Simulation summary

r2SCAN with independent particles and HSE06's gap, where absorption reaches 1 per μm run on Y4Si3H4Br4F10 in P-1 (remark: by direct transitions alone, 0.12 eV above the indirect gap) finished: threshold energy hν for an absorption coefficient of 1 per micron = 4.69 eV